Computed values

Task: estimate the PBE0 result for an Al_Hf-Ga_Hf pair in ordered Hf0.5Zr0.5O2 (Pc, #7) (ordered alloy).
Answer: E_b ((Al_Hf-Ga_Hf) (q = -2) formed from Al_Hf (q = -1) + Ga_Hf (q = -1), positive means attraction) 0.14 eV

Task: estimate the r2SCAN+rVV10 with HSE06 band edges result for Pb on Te's site in rock-salt PbTe (Fm-3m).
Answer: trap level E_t − E_v (+/-) 0.47 eV, trap depth E_c − E_t (+/-) 0.67 eV, trap level E_t − E_v (-/2-) 0.48 eV and trap depth E_c − E_t (-/2-) 0.67 eV

Q: What does r2SCAN with HSE06 band edges give for Zn vacancy in Cu2ZnGeSe2S2 (Pmn21)?
A: The trap level E_t − E_v (0/-) is 0.06 eV, the trap depth E_c − E_t (0/-) is 1.40 eV, the trap level E_t − E_v (-/2-) is 0.23 eV and the trap depth E_c − E_t (-/2-) is 1.22 eV.

Q: What does r2SCAN+rVV10 with HSE06 band edges give for Li_i in Cs2 Ni3 S4 (P6_3/mmc, #194) (growth conditions giving the lowest defect formation energy) (remark: further charges may be stable)?
A: The defect formation energy ΔH_D,q (q = +1, E_F = E_V) is 0.18 eV and the defect formation energy ΔH_D,q (q = -1, E_F = E_V) is 5.39 eV.

Task: estimate the r²SCAN result for the (101) face of zirconium germanate (ZrGeO4) (I4_1/a, #88) (top layer ZrO, then O).
Answer: out-of-plane displacement of outer zirconium atoms (positive away from the slab centre) -0.30 Å and out-of-plane displacement of outer oxygen atoms (positive away from the slab centre) 0.24 Å

Q: What does r²SCAN give for a single cobalt impurity atom in tetragonal tungsten disilicide (remark: it replaces W; with a chemical potential of -0.94 eV for the replaced atom)?
A: The heat of solution ΔH_sol from the pure element is 0.76 eV.

Q: What does r²SCAN give for the (100) face of Mo3 N1 Pd2 (P4_132, #213) (top layer Mo, then Pd)?
A: The surface formation energy is 2.71 J/m².

Task: estimate the r2SCAN with HSE06 band edges result for B_C in Al3 C3 Sc1 (P6_3/mmc, #194) (Wyckoff position 4f (1/3, 2/3, 0.09)).
Answer: number of unpaired electrons in the 0 charge state 1 and number of unpaired electrons in the -1 charge state 0.00